{"compound": "CdGa4P4Se", "space_group": "R3m", "method": "DFT-r2SCAN", "me* [m₀]": 0.15}
{"compound": "cubic LiScPtSi", "space_group": "F-43m", "system": "+2% biaxial strain in the (001) plane, other dimensions held", "method": "SCAN", "computed VBM–CBM gap [eV]": 1.18}
{"compound": "triclinic Bi2Sb4O8Te", "space_group": "P-1", "method": "DFT-HSE06", "E_form [eV atom⁻¹]": -1.06}
{"compound": "rhombohedral TaV2MoO6", "space_group": "R3", "system": "at 7.5 GPa", "method": "DFT-r2SCAN", "remark": "doubtful", "lowest optical-branch frequency at the BZ center (negative for an imaginary mode) [cm^-1]": 145.2}
{"compound": "tetragonal ordered Mg0.25Cd0.5Hg0.25S", "space_group": "I-42m", "system": "+0.5% biaxial strain in the (001) plane", "method": "DFT-PBEsol", "lowest optical-branch frequency at the BZ center (negative for an imaginary mode) [cm^-1]": 42.63}
{"compound": "GaAlN2", "space_group": "I-42d", "system": "-2.25% biaxial strain in the (001) plane, other dimensions held", "method": "DFT-HSE06", "computed VBM–CBM gap [eV]": 4.66}
{"compound": "orthorhombic rubidium bisulfide", "space_group": "Cmcm", "system": "+2% biaxial strain in the (001) plane", "method": "DFT (LDA)", "strain energy Es [meV/atom]": 1.245, "half-trace of the in-plane stress tensor (compression negative) [GPa]": 0.477}
{"compound": "TiWGe", "space_group": "P4/nmm", "method": "DFT-HSE06", "lowest optical-branch frequency at the BZ center (negative for an imaginary mode) [cm^-1]": 39.94}
{"compound": "orthorhombic Ir2RhCu", "space_group": "Pmm2", "method": "DFT-PBEsol", "lowest optical-branch frequency at the BZ center (negative for an imaginary mode) [cm^-1]": 126.2, "e-ph coupling constant": 0.337, "electron mean free path at 300 K [nm]": 5.914}
{"compound": "Ba3Mg3SbAs2H3", "space_group": "R3", "method": "r2SCAN+D3(BJ)", "remark": "doubtful: it includes the strain energy of another functional's geometry", "excess enthalpy over a mechanical mixture of P3m1 BaMgAsH and P3m1 BaMgSbH [meV/atom]": 3.666}
{"compound": "CH4", "space_group": "I-43m", "system": "at 2 GPa", "method": "HSE06+D3", "computed Eg^dir [eV]": 9.880}
{"compound": "monoclinic Pb5SnTe6", "space_group": "C2/m", "system": "+0.75% biaxial strain in the (100) plane", "method": "DFT-r2SCAN", "computed Eg^dir [eV]": 0.765}
{"compound": "orthorhombic V2MoO8", "space_group": "Cmm2", "system": "+2% biaxial strain in the (001) plane", "method": "DFT-PBEsol", "remark": "doubtful", "ε∞ (isotropic average)": 6.956, "long-wavelength index of refraction (isotropic average)": 2.638}
{"compound": "orthorhombic SrPbO2", "space_group": "Pmmn", "system": "on the lattice of SrSnO2", "method": "DD-r2SCANH", "computed Eg^dir [eV]": 2.845}
{"compound": "tetragonal CsCdAs", "space_group": "P4/nmm", "method": "DFT-PBEsol", "E_form [eV atom⁻¹]": -0.43}
{"compound": "monoclinic SnPbSSe", "space_group": "Cm", "method": "WC", "remark": "doubtful: it includes the strain energy of another functional's geometry", "E_form [eV atom⁻¹]": -0.48}
{"compound": "BaO", "space_group": "P63/mmc", "experiment": "BaO (Fm-3m): formation enthalpy = -133 kcal/mol (291 K)", "method": "DFT-r2SCAN", "E_form [eV atom⁻¹]": -2.72}
{"compound": "rhombohedral BiGaF6", "space_group": "R-3", "method": "DFT (LDA)", "computed VBM–CBM gap [eV]": 4.53}
{"compound": "orthorhombic ordered Si0.75Ge0.25O2", "space_group": "Pmmm", "method": "vdW-DF-cx", "cell volume per atom [Å^3/atom]": 8.4}
{"compound": "Sr2LaSbO6", "space_group": "C2/m", "method": "MS2", "remark": "doubtful: it includes the strain energy of another functional's geometry", "E_form [eV atom⁻¹]": -2.81}
{"compound": "BaSrCrTaO6", "space_group": "F-43m", "method": "DFT-PBEsol", "remark": "not the ground state", "maximum spin magnetic moment on a single atom [Bohr magnetons]": 2.395}
{"compound": "trigonal Ti3Ta2NbC6", "space_group": "P-3m1", "method": "PET-OMAD-S (machine-learned potential)", "elastic tensor component C44 [GPa]": 187.0, "Hill-averaged Poisson ratio": 0.243, "isotropic aggregate VP [km s⁻¹]": 7.271, "speed of sound (shear waves, polycrystal) [km s⁻¹]": 4.237, "θD from the mean sound velocity [K]": 640.4}
{"compound": "hexagonal BaCaOS", "space_group": "P63mc", "method": "DFT-HSE06", "computed VBM–CBM gap [eV]": 4.48}
{"compound": "monoclinic InGa5Se6", "space_group": "Cm", "method": "r2SCAN+D3(BJ)", "harmonic mean of the directional hole effective masses [m₀]": 0.507, "highest phonon frequency at q = 0 for the cell used in the calculation [cm^-1]": 309.2, "excess enthalpy over a mechanical mixture of C2/m GaSe and C2/m InSe [meV/atom]": 0.055}
{"compound": "hexagonal Zr3IrCuNiAl3", "space_group": "P-6", "method": "DFT-PBEsol", "electrical resistivity at 300 K [μΩ-cm]": 50.9}
{"compound": "orthorhombic IrGaS", "space_group": "Pmn21", "method": "DFT-PBEsol", "remark": "without LO-TO splitting", "highest-frequency Γ mode without LO–TO splitting [cm^-1]": 428}
{"compound": "cubic BaSrAgBi", "space_group": "F-43m", "method": "LC-ωPBE", "computed Eg^dir [eV]": 3.503}
{"compound": "Mg3Hf3Ni5Pd", "space_group": "Cmm2", "method": "SevenNet-l3i5 (machine-learned potential)", "cell volume per atom [Å^3/atom]": 16.1}
{"compound": "orthorhombic ordered Mg0.5Zn0.5Te", "space_group": "Pmc21", "method": "PBE0", "computed Eg^dir [eV]": 3.239}
{"compound": "tetragonal V4MoAl", "space_group": "P4/mmm", "system": "at 6 GPa", "method": "PBEsol+SOC", "N(E) within ~0.2 eV of EF [states/eV per atom]": 0.793}
{"compound": "cubic ordered Hf0.5Ti0.5Zn", "space_group": "Fm-3m", "method": "rSCAN", "computed VBM–CBM gap [eV]": 0.00}
{"compound": "MgLa2GeO6", "space_group": "R-3", "system": "at 5 GPa", "method": "DFT-PBEsol", "lowest optical-branch frequency at the BZ center (negative for an imaginary mode) [cm^-1]": 27.59}